DFT results

- intermetallic Sc4Pt3Cu (R-3m), neutral Sc-site vacancy, site 6c at 0 0 0.13, Sc-rich: r2SCAN formation energy before relaxation 3.04 eV
- NaN3 (C2/m): r2SCAN effective mass of the electron polaron 4.2 m_e